Simulation summary

With LAK on r2SCAN geometries, we obtain for MgZnO2 (Pmc21) with In on 12.5% of the Zn sites (2.6×10²¹ cm⁻³) (ordered alloy, periodic array of neutral dopants, at the undoped r2SCAN lattice, no spin-orbit coupling) (remark: not checked against measurements) a number of free electrons per dopant of 1.
With LAK on r2SCAN geometries, we obtain for BAs (F-43m) with Sn on 1.56% of the B sites (5.7×10²⁰ cm⁻³) (periodic array of neutral dopants, at the undoped r2SCAN lattice, no spin-orbit coupling) (remark: not checked against measurements) a number of free electrons per dopant of 1.
With LAK on r2SCAN geometries, we obtain for the P6₃mc phase of ZnO with 1.39% of its oxygen atoms replaced by hydrogen (5.9×10²⁰ cm⁻³) (periodic dopants in the neutral charge state, lattice vectors of the r2SCAN-relaxed undoped host, spin-orbit effects omitted) (remark: not checked against measurements) a number of free electrons per dopant of 1.
Calculations on α-Ga2O3 (R-3c) with 1.56 at.% of the Ga sublattice occupied by Sn (6.5×10^20 cm^-3) (periodic dopants in the neutral charge state, lattice vectors of the r2SCAN-relaxed undoped host, spin-orbit effects omitted) with LAK on r2SCAN geometries (remark: not checked against measurements) yield a number of free electrons per dopant of 1.
Calculations on wurtzite CdSe (P63mc) with Ga on 2.78% of the Cd sites (4.9×10²⁰ cm⁻³) (periodic array of neutral dopants, at the undoped r2SCAN+rVV10 lattice, no spin-orbit coupling) with HSE06 on r2SCAN geometries (remark: not checked against measurements) yield a number of free electrons per dopant of 1 and a theoretical band gap of the undoped host of 1.559 eV.
With TASK on r2SCAN geometries, we obtain for selenium-doped GaSb (F-43m) with a dopant concentration of 5.5×10²⁰ atoms/cm³ (3.12% of the antimony replaced) (neutral dopants in a periodic supercell, lattice constants fixed at the undoped r2SCAN+rVV10 values, without SOC) (remark: not checked against measurements) a number of free electrons per dopant of 1.
With DFT (r2SCAN), we obtain for wz-CdS (P6_3mc) with 2.78% Cl substitution on the S sublattice, 5.5×10²⁰ cm⁻³ (neutral dopants in a periodic supercell, lattice constants fixed at the undoped r2SCAN+rVV10 values, without SOC) (remark: not checked against measurements) a number of free electrons per dopant of 1.
With TASK on r2SCAN geometries, we obtain for 3C-SiC:S (F-43m, [S] = 1.5×10²¹ cm⁻³, 3.12% of C sites) (periodic dopants in the neutral charge state, lattice vectors of the r2SCAN-relaxed undoped host, spin-orbit effects omitted) (remark: not checked against measurements) a number of free electrons per dopant of 2.